When the reaction AlMe2* → AlMe* + Me* (further dissociation; following AlMe3 → AlMe2* + Me*; the grafted Al is bonded to two O of the surface) on clean monoclinic HfO2(-111) (simulation box cross-sectional area: 1.31 nm2) is calculated with r2SCAN+rVV10 (remark: charges from the smooth valence density), the net charge on the reacting Hf atom from Bader analysis of the transition state is 2.60 e, the net charge on the reacting O atom from Bader analysis of the transition state is -1.35 e, the net charge on the reacting Al atom from Bader analysis of the transition state is 2.38 e and the net charge on the reacting C atom from Bader analysis of the transition state is -0.55 e.